Calculated properties

PBEsol predicts that NbCrB7C [Pm, no. 6] has a mean distance between the niobium site and the 12 closest atoms of 2.279 angstrom.